DFT results

Within r2SCAN + SOC, orthorhombic Co1 Cu1 Mg1 in #74 is found to have an orbital moments (spins along c, Co) of 0.078 μB. Ca3FeN3 in P63/m was studied in r2SCAN + SOC, where its orbital moments (spins along c, N) equals 0.007 μB and its orbital moments (spins along a, Fe) equals 0.025 μB. Within r2SCAN + SOC, MnInTaO6 in P42nm is found to have an orbital moments (spins along c, Mn) of -0.017 μB and an orbital moments (spins along a, Mn) of -0.022 μB. orthorhombic Ca1 Mn1 N3 in #63 was studied in r2SCAN + SOC, where its orbital moments (spins along b, Mn) equals -0.004 μB. monoclinic Au1 Mn2 N1 in #11 was studied in r2SCAN + SOC, where its orbital moments (spins along [1 0 −0.12], Au) equals 0.012 μB, its orbital moments (spins along [1 0 −0.12], N) equals -0.001 μB, its orbital moments (spins along [1 0 0.89], Au) equals 0.002 μB and its orbital moments (spins along [1 0 0.89], N) equals -0.003 μB. tetragonal Cr2 Rh9 V1 in #123 was studied in r2SCAN + SOC, where its orbital moments (spins along c, Cr) equals 0.006 μB and its orbital moments (spins along a, Cr) equals 0.007 μB. orthorhombic Co5 Ga6 Ni1 in #65 was studied in r2SCAN + SOC, where its orbital moments (spins along c, Ni) equals 0.010 μB and its orbital moments (spins along b, Ni) equals 0.002 μB. MnCrAsO6 in P42nm was studied in r2SCAN + SOC, where its orbital moments (spins along c, Mn) equals -0.013 μB and its orbital moments (spins along a, Mn) equals -0.014 μB. monoclinic Mn2 O8 Sn1 Sr2 in #12 was studied in r2SCAN + SOC, where its orbital moments (spins along [1 0 0.08], Mn) equals -0.016 μB and its orbital moments (spins along [0.14 0 1], Mn) equals -0.015 μB. Within r2SCAN + SOC, tetragonal Fe1 Nb6 Ru1 in #139 is found to have an orbital moments (spins along c, Fe) of 0.050 μB, an orbital moments (spins along a, Fe) of 0.055 μB and an orbital moments (spins along a, Ru) of 0.009 μB. orthorhombic Ca3 Fe2 N4 in #44 was studied in r2SCAN + SOC, where its orbital moments (spins along c, Fe) equals 0.027 μB and its orbital moments (spins along b, Fe) equals 0.036 μB. monoclinic F8 Hf1 V2 in #12 was studied in r2SCAN + SOC, where its orbital moments (spins along [0.26 0 1], V) equals -0.030 μB.